Relaxed structures from a DFT study of the reaction RhCl* → Rh* + Cl* on Si-terminated MnP-type RhSi(011) (axes b < a < c) precovered with 7.6 Cl per nm²

They can include metastable forms and reference structures, such as a clean host or a free molecule. Learned potentials proposed many of the starting structures, and made any amorphous part.

A slab (Cl12Rh48Si48), relaxed in rev-vdW-DF2 with the first 48 atoms held:
108
Lattice="13.2151 0 0 -5.5688 11.9845 0 0 0 22.5" pbc="T T F"
Si 12.645 1.027 6
Si 5.431 1.414 6
Si 7.949 4.023 6
Si 0.735 4.41 6
Si 3.253 7.019 6
Si 9.255 7.406 6
Si -1.443 10.016 6
Si 4.559 10.403 6
Rh 10.353 0.718 6.726
Rh 1.421 2.201 6.726
Rh 5.657 3.714 6.726
Rh 9.94 5.197 6.726
Rh 0.961 6.71 6.726
Rh 5.244 8.194 6.726
Rh -3.735 9.707 6.726
Rh 0.548 11.19 6.726
Rh 3.475 0.243 6.992
Rh 7.711 1.756 6.992
Rh -1.221 3.239 6.992
Rh 3.015 4.752 6.992
Rh 7.298 6.235 6.992
Rh -1.681 7.748 6.992
Rh 2.602 9.231 6.992
Rh 6.838 10.744 6.992
Si 3.701 2.543 7.718
Si 9.702 2.93 7.718
Si -0.995 5.539 7.718
Si 5.006 5.926 7.718
Si 7.524 8.535 7.718
Si 0.31 8.922 7.718
Si 2.828 11.531 7.718
Si -4.386 11.918 7.718
Si 0.161 2.173 8.795
Si 6.162 2.559 8.795
Si 8.68 5.169 8.795
Si 1.466 5.556 8.795
Si 3.984 8.165 8.795
Si -3.23 8.552 8.795
Si -0.712 11.161 8.795
Si 5.289 11.548 8.795
Rh 6.848 0.35 9.521
Rh 11.084 1.863 9.521
Rh 2.152 3.346 9.521
Rh 6.388 4.859 9.521
Rh -2.544 6.343 9.521
Rh 1.692 7.856 9.521
Rh 5.975 9.339 9.521
Rh -3.004 10.852 9.521
Rh 8.44 2.931 9.712
Rh 8.053 7.394 9.709
Rh -0.942 8.942 9.749
Rh 4.222 1.39 9.751
Rh -0.463 4.4 9.808
Rh 3.744 5.93 9.796
Rh 3.362 10.392 9.793
Rh 7.574 11.924 9.796
Si 9.112 0.732 10.47
Si 1.952 1.077 10.513
Si 4.41 3.717 10.514
Si 10.449 4.064 10.502
Si -0.281 6.726 10.487
Si 5.766 7.074 10.472
Si 8.221 9.701 10.512
Si 1.079 10.071 10.51
Si 5.669 0.446 11.643
Si 11.645 0.824 11.605
Si 0.977 3.427 11.618
Si 2.242 6.813 11.611
Si 4.764 9.396 11.606
Si -2.471 9.753 11.642
Si 6.968 3.805 11.69
Si 9.42 6.448 11.653
Rh 7.704 1.58 12.167
Rh 7.123 6.155 12.153
Rh -1.713 7.541 12.203
Rh 3.352 0.107 12.252
Rh 2.461 9.113 12.329
Rh 6.735 10.571 12.313
Rh 5 2.621 12.438
Rh -1.332 3.104 12.358
Rh 2.957 4.593 12.352
Rh 0.706 1.152 12.509
Rh 9.229 4.14 12.468
Rh 0.33 5.642 12.521
Rh 4.513 7.151 12.505
Rh 8.8 8.637 12.468
Rh -0.207 10.132 12.452
Rh 4.138 11.629 12.491
Si -2.01 5.351 13.061
Si 9.784 1.964 13.326
Si 2.779 2.252 13.308
Si 5.269 4.94 13.286
Si 6.582 8.189 13.327
Si -4.268 10.928 13.341
Si 1.862 11.348 13.296
Si 0.387 7.986 13.351
Cl -0.478 2.117 14.432
Cl 1.72 5.005 14.433
Cl 3.334 8.137 14.417
Cl 5.485 10.935 14.4
Cl -1.377 11.105 14.352
Cl 5.58 4.688 15.314
Cl 2.958 2.148 15.365
Cl 9.597 2.198 15.376
Cl 0.201 7.986 15.412
Cl 6.787 8.049 15.378
Cl -4.359 10.884 15.407
Cl 1.77 11.463 15.355
